Zn0.625Cd0.375S0.1875Te0.8125/ZnTe interface, strained to GaSb (001) | HSE06 + spin-orbit coupling | CBM of the second layer relative to the first layer: 0.526 eV | VBM of the first layer relative to the second layer: -0.124 eV | calculated band gap E_g of the first layer: 1.557 eV | calculated band gap E_g of the second layer: 1.959 eV
Ba2TiSi2O8(100)/Er2O2Se(0001) | r2SCAN+rVV10 | work of separation per unit area: 0.93 J/m^2 | shortest interatomic distance across the interface: 1.66 Å | interface dipole: -0.63 eV
Fm-3m Li2Te(110) on Ia-3 Gd2O3(110) | r2SCAN+rVV10 | work of separation per unit area: 0.94 J/m^2 | shortest interatomic distance across the interface: 1.81 Å | interface dipole: 1.78 eV
ScNi2 on 4H-SiC(0001) | DFT (r2SCAN) | interface energy E_int: 1.17 J/m^2
bilayer with PtSeS on top of PtSTe | HSE06 with r2SCAN's spin-orbit shift | calculated band gap E_g of the bottom layer: 1.230 eV | calculated band gap E_g of the top layer: 2.111 eV
Ag2BaSnS4(001)/Sc2O3(100) | r2SCAN+rVV10 | work of separation per unit area: 1.04 J/m^2 | shortest interatomic distance across the interface: 2.11 Å | interface dipole: 1.28 eV
CoB(110)/TaC(100) | r2SCAN+rVV10 | work of separation per unit area: 3.20 J/m^2 | shortest interatomic distance across the interface: 1.60 Å | contact potential difference: 1.66 eV
WNi4 contact on Ga2AsSb(110) | DFT (r2SCAN) | interface energy E_int: 0.75 J/m^2
ZrO2 with a largely disordered LaY metal gate, with 7 O/nm² at the interface | DFT (r2SCAN) (remark: a learned potential made the glass; this method failed its lab check) | effective work function: 3.596 eV
P-4m2 InGaP2(112) [zincblende (110)] on I-42d MgGeAs2(110) | r2SCAN+rVV10 with dielectric-dependent hybrid r2SCAN band edges (remark: not checked against measurements) | VBM of the film relative to the substrate: 0.00 eV | CBM of the film relative to the substrate: 0.22 eV
film of ZrO2 on Si | dielectric-dependent PBE0 (remark: a learned potential made the glass; this method failed its lab check) | calculated band gap of the dielectric: 5.448 eV
ZrGa contact on GaP(110) | DFT (r2SCAN) | interface energy E_int: 0.14 J/m^2